First-principles data

crystal  case  method  remark  ¹⁷O C_Q [MHz]
indium gallium oxide (amorphous, 1 In per 5 Ga)  O atom (bonded to 1 In and 2 Ga; to 2 In and 2 Ga without the defect; 3.75 Å from the defect) at an O vacancy holding one H (charge +1; as H on metal; the missing O was bonded to 1 In and 2 Ga; nearest metals Ga at 1.8 Å, In at 2.3 Å, Ga at 3.0 Å, Ga at 3.6 Å and Ga at 3.7 Å)  LAK on r²SCAN geometries  such values missed their lab check; a learned potential made the glass; includes a lasting rearrangement of the glass  4.53